Computed values

r²SCAN gives orthorhombic Mg2Rh3Si(0 1 0) surface [Cmmm] a surface formation energy of 1.8 J/m^2.